Calculated properties

Formula  Symmetry  Case  Method  Remark  Highest-frequency Γ mode without LO–TO splitting [cm-1]
NiAs-type NbS  P63/mmc  -3% biaxial strain in the (10-10) plane  DFT (PBEsol)  without LO-TO splitting  420